Computed values

formula, space group, case, functional, remark, result
ordered Hf0.5Zr0.5O2, "Pc, no. 7", "Ga–La complex (Ga_{Hf}–La_{Hf}), polar orthorhombic phase, Hf and Zr in alternate (001) planes, charge -1, spin 1/2, about C1 symmetry, nucleus: Zr with 7 O at 2.05 to 2.32 Å, 2.15 Å from the atom with the most spin", r2SCAN on HSE06 geometries, this charge is never the stable one; the isotropic part is numerically unsure by about 3 MHz; the isotropic part lacks core polarization; in a test radical the isotropic part was over 25% off the all-electron value, ⁹¹Zr Fermi contact term A_iso -6.26 MHz
elemental silicon, -, "Pt–Li complex (Pt_{Si}–Li_{i}), charge -1, spin 1, about Cs symmetry, nucleus: Li with 1 Pt at 2.45 Å and 9 Si at 2.45 to 2.77 Å, part of the defect, 2.45 Å from the atom with the most spin", HSE06, the ground state is unsure; sensitive to the k-mesh, smallest-magnitude principal component of the ⁷Li HFC tensor 1.61 MHz; intermediate-magnitude principal value of the ⁷Li hyperfine tensor 1.97 MHz; A(⁷Li) principal value (largest in magnitude) 3.15 MHz
Al5W intermetallic, "P6322, no. 182", "O–vacancy complex (O_{i}–Va_{Al}), vacancy on the 2b Al site, in a hole beside the vacant site", PBEsol + defect scattering theory, "not checked against measurements; only the initial slope, as a whole at.% may add far less", direction-averaged residual resistivity per atomic percent in the dilute limit 28.8 μΩ cm per at.%
low quartz (silicon dioxide), -, "S–O complex (S_{O}–O_{i}), charge +1, spin 1/2, about C1 symmetry, nucleus: O with 2 Si at 1.61 to 1.62 Å, 3.2 Å from the atom with the most spin", HSE06, -, smallest-magnitude principal value of the ¹⁷O hyperfine tensor -5.26 MHz; intermediate-magnitude principal value of the ¹⁷O hyperfine tensor -5.28 MHz; ¹⁷O principal hyperfine coupling constant (largest in magnitude) -11.4 MHz; core spin-polarisation contribution to A_iso(¹⁷O) 1.37 MHz
monoclinic zirconium oxide, "P21/c, no. 14", "Si–Ti complex (Si_{Zr}–Ti_{Zr}), charge +1, spin 1/2, about C1 symmetry, nucleus: Zr with 7 O at 2.04 to 2.28 Å, 2.18 Å from the atom with the most spin", r2SCAN on HSE06 geometries, "a lower, rearranged state exists; the isotropic part lacks core polarization; in a test radical the isotropic part was over 25% off the all-electron value", ⁹¹Zr anisotropic hyperfine coupling constant b (A∥ = a + 2b) -1.00 MHz
interstitial Mn in amorphous InGaZnO4, -, "+3 charge state, Fermi level at the middle of the gap, averaged over supercells using the most stable site in each", r²SCAN, not checked against measurements; a learned potential made the glass, solution energy with respect to elemental bulk Mn -3.96 eV; incorporation energy relative to an isolated Mn atom -7.18 eV
adsorbed 3-atom Zn cluster on hydroxylated monoclinic-phase HfO2(-111) carrying 2.3 terminal and 2.3 bridging OH per nm², -, "lowest-energy structure found, unreacted with the surface", rev-vdW-DF2, the same calculation in r2SCAN+rVV10 missed its lab check, Eb = [n E_adatom/slab − E_cluster/slab − (n − 1) E_slab]/n 0.00 eV; dissociation energy for loss of one atom as an isolated adatom 0.00 eV; excess energy per atom relative to the bulk metal 0.81 eV; binding energy per atom relative to free atoms (positive = bound) 0.29 eV
In-Ga-O in the amorphous phase (In:Ga at. ratio 2:1), -, "O atom (of a hydroxyl; neighbours Ga at 1.86 Å (which has 5 O), In at 2.16 Å (5 O); H at 1.026 Å; 1.03 Å from the defect) at interstitial H (charge +1; as a hydroxyl; nearest metals In at 2.3 Å, Ga at 2.4 Å, Ga at 2.7 Å, In at 3.0 Å and In at 3.2 Å), smeared by 1 eV, energy axis anchored to the peak position measured for ZnO", LAK with a full core hole on r2SCAN geometries, such values missed their lab check; a learned potential made the glass, "E_onset (O K-edge, σ = 0.25 Mb) 533.31 eV; absorption-weighted mean photon energy ⟨E⟩ at the O K edge from 528 to 548 eV 539.64 eV; 1st peak energy in O K-XANES (of 2 peaks) 535.1 eV; O K-edge absorption peak energy (2nd of 2 peaks) 539.3 eV"
bond scission in adsorbed SiHCl3 yielding SiCl3* + H* on the Ni/Si termination of NiSi(010) (Miller indices for b < a < c), -, -, rev-vdW-DF2, not checked against measurements, reaction energy for separately adsorbed reactants and products -0.49 eV
the aqueous cleavage of the Si-H bond of SiH(SiH3)F-H (a cluster model of silicon) by F⁻, -, "3 further explicit waters, etchant at 1 mol/L, associative path", r2SCAN-D4/SMD//B3LYP-D4, "this method missed its lab check; no saddle was found, so a constrained structure stands in for it", "Gibbs energy of activation Δ‡G for TS1 measured from the isolated reactants (formation of the Si-F bond, 25 °C) 28.9 kJ mol⁻¹"
In-Zn-O in the amorphous phase (In:Zn at. ratio 2:1), -, "O atom (neighbours Zn at 2.18 Å (which has 4 O), In at 2.21 Å (6 O), In at 2.23 Å (5 O), In at 2.28 Å (6 O)), defect-free, melt-quenched sample 5", HSE06 ΔSCF on r2SCAN geometries, not checked against measurements; a learned potential made the glass, O 1s core-level shift (CLS) from the mean O binding energy in the pristine film -0.14 eV
hafnon (hafnium orthosilicate), -, "Ti–H complex (Ti_{Hf}–H_{i}), charge 0, spin 1/2, about C1 symmetry, nucleus: Si with 4 O at 1.60 to 1.69 Å, 3.86 Å from the atom with the most spin", PBEsol on HSE06 geometries, -, spin-up minus spin-down electron count in the atom's Voronoi cell 0.001 electrons